Calculated properties

Ga4In3P4As3 (R3m, No. 160), neutral missing gallium atom (next to 1 As and 3 P), simulation box of 42 atoms; r²SCAN (remark: doubtful: the moment doesn't fit the electron count, so bands are partly filled on this k-mesh); calculated E_LUMO − E_HOMO: 0.000 eV; calculated largest spacing between adjacent energy levels near the Fermi level: 0.233 eV